Calculations on K on Ga's site in beta-Ga2O3 (C2/m) (on the Ga site with 6 O neighbours at a mean 2.00 Å, net spin 1 μB at charge +1 and 0 μB at charge 0) with DFT-r2SCAN (remark: the same atoms are lower as another defect; such barriers missed their lab check, and real ones can be far lower) yield an electron capture barrier E$_b$ (classical, CCD, initial charge state q = +1) of 0.42 eV.

Calculations on substitutional Al on the Zr site neighboring a H interstitial in HZO (HfZrO$_4$) (Pc, no. 7) (net spin 1 μB at charge +1 and 0 μB at charge 0) with DFT-r2SCAN (remark: the same atoms are lower as another defect; one charge would lose its carrier to a band; the host also self-traps holes; from an extrapolated curve; such barriers missed their lab check, and real ones can be far lower) yield a classical hole-capture energy barrier from the crossing of the configuration-coordinate curves, initial charge 0 of 0.36 eV and an E$_b$ (Marcus), hole capture, q = 0 of 0.38 eV.

Calculations on substitutional Co on the Hf site in hafnium orthosilicate (HfSiO$_4$) (I4$_1$/amd, no. 141) (net spin 6 μB at charge +1 and 5 μB at charge 0) with HISS (remark: the same atoms are lower as another defect; the spin is unsure; from an extrapolated curve; such barriers missed their lab check, and real ones can be far lower) yield a classical hole-capture energy barrier from the crossing of the configuration-coordinate curves, initial charge 0 of 0.05 eV and an E$_b$ (Marcus), hole capture, q = 0 of 0.05 eV.

With HISS, we obtain for Sn on In's site next to W on In's site in InGaZnO4 (P2/m) (with its cations ordered, on the In site with 6 O neighbours at a mean 2.19 Å and the In site with 6 O neighbours at a mean 2.19 Å, net spin 1 μB at charge +3 and 2 μB at charge +2, in a metastable form at charge +2) (remark: the pair isn't bound at some charges; the carrier changes its orbital on the way; from an extrapolated curve; such barriers missed their lab check, and real ones can be far lower) an electron capture barrier E$_b$ (classical, CCD, initial charge state q = +3) of 0.00 eV and a classical hole-capture energy barrier from the crossing of the configuration-coordinate curves, initial charge +2 of 0.71 eV.

Calculations on W on Hf's site next to interstitial H in monoclinic HfO2 (P21/c) (net spin 1 μB at charge +2 and 2 μB at charge +1, in a metastable form at charge +1) with HISS (remark: the pair isn't bound at some charges; the host also self-traps holes; from an extrapolated curve; such barriers missed their lab check, and real ones can be far lower) yield a classical hole-capture energy barrier from the crossing of the configuration-coordinate curves, initial charge +1 of 1.74 eV.

Calculations on substitutional As on the N site neighboring the N self-interstitial in wurtzite gallium(III) nitride (net spin 1 μB at charge +2 and 0 μB at charge +1) with DD-r2SCAN (remark: it has rearranged away from the named sites; one charge is never the lowest (negative U); the pair isn't bound at some charges; such barriers missed their lab check, and real ones can be far lower) yield an electron capture barrier E$_b$ (classical, CCD, initial charge state q = +2) of 1.02 eV, a Marcus barrier height for electron trapping at the defect with charge +2 of 1.14 eV, a classical hole-capture energy barrier from the crossing of the configuration-coordinate curves, initial charge +1 of 0.28 eV and an E$_b$ (Marcus), hole capture, q = +1 of 0.21 eV.

With DD-r2SCAN, we obtain for substitutional Cr on the Ti site in rutile titania (net spin 0 μB at charge +2 and 1 μB at charge +1) (remark: a lower electronic state was found; depends on the cell's size; the host also self-traps holes; such barriers missed their lab check, and real ones can be far lower) a classical hole-capture energy barrier from the crossing of the configuration-coordinate curves, initial charge +1 of 0.09 eV and an E$_b$ (Marcus), hole capture, q = +1 of 0.08 eV.

With HISS, we obtain for Al on Si's site next to Zr on Si's site in α-quartz SiO2 (P3221) (net spin 1 μB at charge 0 and 0 μB at charge -1) (remark: the pair isn't bound at some charges; from an extrapolated curve; such barriers missed their lab check, and real ones can be far lower) a classical hole-capture energy barrier from the crossing of the configuration-coordinate curves, initial charge -1 of 0.17 eV.